Within PBE0, rutile O2Sn (space group P42/mnm, tetragonal) is found to have a B0 of 212 GPa. Experimentally, it has a bulk modulus of 211.73 GPa (rutile, 298 K, isothermal, Hill average from single-crystal constants, ultrasonic pulse).

chalcopyrite InLiTe2 (space group I-42d, tetragonal) was studied in BLYP, where its volume equals 36.2 A^3/atom.